| Compound | Space group | Method | Remark | Energy of mixing from FeAlGe and FeGaGe in the P4/nmm structure [meV/atom] |
|---|---|---|---|---|
| ordered FeAl<sub>0.25</sub>Ga<sub>0.75</sub>Ge | I4mm | DFT (LDA) | doubtful: it includes the strain energy of another functional's geometry | 0.140 |